Computed values

When the reaction O-H* + Si2Cl6 → O-Si(SiCl3)Cl2* + HCl at a full inhibitor layer of (dimethylamino)trimethylsilane (bound by SiMe3(NMe2) + H* → SiC3H9* + C2H7N; 0.7 per nm²) on methylated amorphous SiO2 (a model of SiOCH), with 2.8 Si-CH3 and 1.4 OH per nm² (1.45 nm² cell, gas at 10 Pa) is calculated with transition-state theory on r2SCAN+rVV10 (remark: not checked against measurements; one patch of a glass that a learned potential made; the slab may have a lower form; with estimated vibrations), the log10 of the rate constant of desorption of the gaseous product in s⁻¹ (400 °C) is 12.6 and the log10 of the reaction probability per collision (400 °C) is -12.5.